{"formula": "ordered Cd0.8Zn0.2Se(11-20) surface", "sg": "R3m", "xc": "r2SCAN+rVV10", "ionization potential [eV]": 5.96}
{"formula": "SiClF3(10-1) surface", "sg": "P21", "xc": "r2SCAN+rVV10", "ionization potential [eV]": 9.02}
{"formula": "CaAlO(BO3)", "sg": "Ccc2", "case": "(010) slab", "xc": "r2SCAN", "ionization potential [eV]": 6.52}
{"formula": "Sb2Se2S(0001) surface", "sg": "R-3m", "xc": "r2SCAN+rVV10", "ionization potential [eV]": 5.41}
{"formula": "ordered ZnTe0.2Se0.8(11-20) surface", "sg": "R3m", "xc": "r2SCAN+rVV10", "ionization potential [eV]": 5.61}
{"formula": "KLi2As(001) surface", "sg": "Pmmn", "xc": "r2SCAN", "ionization potential [eV]": 1.99}
{"formula": "CdS2O3·2H2O(100) surface", "sg": "P21/c", "xc": "r2SCAN+rVV10", "ionization potential [eV]": 7.11}
{"formula": "PbNiF6(01-12) surface", "sg": "R-3", "xc": "r2SCAN+U", "ionization potential [eV]": 9.51}